First-principles data

With AM05, we obtain for Ti at the Ba position in barium zirconate (space group I4/mcm) (site fraction 1/6) a net spin magnetisation per cell of 2 μ_B and a maximum local spin moment of 1.491 μ_B.
With rVV10, we obtain for a neutral S vacancy (site 4 of 6) in Sn$_3$TiS$_6$Se$_2$ (space group P3m1) (36 atoms per supercell) (remark: doubtful: the moment doesn't fit the electron count, so bands are partly filled on this k-mesh) a net spin magnetisation per cell of 1.801 μ_B and a maximum local spin moment of 0.477 μ_B.
With DFT (PBEsol), we obtain for a neutral K interstitial in KMnSbI6 (space group P312) (27-atom cell) (remark: doubtful: the cell's symmetry or starting geometry may have kept it from a lower structure) a net spin magnetisation per cell of 14 μ_B.
Calculations on Se at the Cl position (next to 2 Cd and 2 Sr) in CdPbSrO$_2$Cl$_2$ (space group Cm) (site fraction 1/8) with r2SCAN meta-GGA yield a net spin magnetisation per cell of 1 μ_B and a maximum local spin moment of 0.355 μ_B.
Calculations on Bi at the Se position (next to 1 Mg and 3 Zn) in ZnCd$_2$Mg$_3$Se$_6$ (space group P3m1) (site fraction 1/24) with DFT (PBEsol) (remark: doubtful: the moment doesn't fit the electron count, so bands are partly filled on this k-mesh) yield a net spin magnetisation per cell of 0.556 μ_B and a maximum local spin moment of 0.142 μ_B.
Calculations on neutral Ca on the Li site in CaLiAs (space group P4/nmm) (24 atoms per supercell) with DFT (PBEsol) (remark: doubtful: the moment doesn't fit the electron count, so bands are partly filled on this k-mesh) yield a net spin magnetisation per cell of 0.701 μ_B and a maximum local spin moment of 0.043 μ_B.
Calculations on a neutral F vacancy in TeP2O6F2 (space group P-3) (33-atom cell) with r²SCAN+rVV10 yield a net spin magnetisation per cell of 1 μ_B and a maximum local spin moment of 0.262 μ_B.
With DFT-LDA, we obtain for Sc substituting for Sn in ilmenite-type ZnSnO3 (space group R-3) (25% Sc) a net spin magnetisation per cell of 0.998 μ_B and a maximum local spin moment of 0.116 μ_B.